Computed values

Crystal & Space group & Case & Theory & Remark & Result \\
\hline
Al4SiN2S & Fmm2 & - & HSE & - & density of states within about 0.4 eV of the Fermi level 0.135 states/eV per atom \\
Mg3Y2Sc & P4/mmm & (110) surface, 5.2 Å film & LDA & doubtful: it includes the strain energy of another functional's geometry & surface energy 1.10 J/m2 \\
Ta2NbWS8 & P3m1 & - & GAM & - & density of states within about 0.4 eV of the Fermi level 0.503 states/eV per atom \\
Ca2Pd7GaP3 & I-4m2 & neutral antisite Pd on the P sublattice (Pd_P) (4-fold site), vs. pure elements, 26 atoms/cell & TM & doubtful: it includes the strain energy of another functional's geometry & defect formation energy 2.98 eV \\
InSnBr3 & R-3 & (10-11) surface, 12.8 Å film & HLE17 & - & ionization energy 6.67 eV \\
KHBr2 & I4/mcm & (100) surface plane, film thickness 3.6 Å & HSE & - & calculated smallest direct gap 5.845 eV \\
InSn2 & I4/mmm & (001) surface plane, film thickness 14.7 Å & r2SCAN+rVV10+SOC & - & work function 4.16 eV \\
La3GeS2 & P-3m1 & - & r2SCAN-L & doubtful: it includes the strain energy of another functional's geometry & energy of formation -1.90 eV/atom \\
Ba2Sr2Sb2O & I4/mmm & Bi-on-Sb substitution (Bi_Sb), 1 out of 10 & BLYP & doubtful: it includes the strain energy of another functional's geometry & substitution energy 0.37 eV \\
strontium metatantalate (SrTa2O6) & P-31m & (11-20) surface plane, film thickness 10.6 Å & r2SCAN+D3(BJ)-ATM & - & electron affinity 3.29 eV \\
PdPtGe & I-4m2 & (100) surface plane, film thickness 4.0 Å & GGA-PBEsol & - & surface energy 1.43 J/m2 \\
cesium diiodobromide (CsI2Br) & Pnma & (010) surface plane, film thickness 13.1 Å & SevenNet-l3i5 (machine-learned potential) & - & surface energy 0.02 J/m2 \\